optB88-vdW predicts that SnCuPd2 (#69) has a density of states within about 0.4 eV of the Fermi level of 0.406 states/eV per atom.